## HgAsP [R3m], (11-20) surface, 8.7 Å film
HSE06 results
valence band maximum below the vacuum level: 4.79 eV

## CuHfNS [R-3m], O at the S position (O_S), 1 out of 8
optPBE-vdW results
calculated maximum bandgap in the neighbourhood of the Fermi energy: 0.675 eV
calculated HOMO-LUMO gap: 0.675 eV

## MgScNi, thin film exposing the (001) face, around 8 Å in thickness, indices relative to the ordered structure's axes
PBEsol results
calculated band-gap energy: 0.00 eV

## D03 Fe3Ge, Ag at the Ge position (Ag_Ge), 1 out of 8
r2SCAN results
ΔE_sub: 1.81 eV

## LaCoGe [P4/nmm]
PBEsol results
DOS within ~0.4 eV of E_F: 0.781 states/eV per atom
spin polarization near the Fermi level: 10.53 %
maximum local spin moment: 0.471 μ_B

## TiTa [P4/mmm]
HSE06 results
remark: doubtful: it includes the strain energy of another functional's geometry
heat of formation: 0.12 eV/atom

## BaCaIr2N2 [P-4m2]
r2SCAN results
DOS within ~0.4 eV of E_F: 0.296 states/eV per atom

## MnAu4Ag [P4/mmm], (101) surface, d_slab = 6.3 Å
HSE06 results
remark: not the ground state
calculated band-gap energy: 0.00 eV